DFT results

RPBE on rescaled PBEsol geometries predicts that atomic chlorine adsorbed on the (111) surface of Co (cobalt metal) in No. 225 (surface: vicinal (332) (unreconstructed), step: B (close-packed, triangular microfacet), terrace width: 11.3 Å, coverage: 1 Cl/7.3 Å of step, site: mid-terrace fcc hollow, coordination: 3 Co_terrace) has a magnetic moment of Cl of 0.1 μB.